Computed values

| formula | space group | method | absorption of a small sphere in water (400 to 700 nm) [μm²/μm³] | absorption of a small sphere in water (700 to 1350 nm) [μm²/μm³] |
|---|---|---|---|---|
| MoCrNiRu | Pmmm | r²SCAN | 7.5 | 2.5 |
| trigonal Sc2Ir3Zn | P-3m1 | r²SCAN | 18 | 5.4 |
| Y3Ag4Sn2Si2 | Immm | r²SCAN | 13 | 5.1 |
| tetragonal Lu2CoGa8 | P4/mmm | r²SCAN | 10 | 3.9 |